[rVV10] Cu2RuBr6 (copper ruthenium bromide) [R-3, No. 148] (remark: without LO-TO splitting): top zone-centre optical mode = 217 cm⁻¹
[LC-ωPBE] Sr4Ga6O12Te [I-43m] (remark: without LO-TO splitting): top zone-centre optical mode = 855 cm⁻¹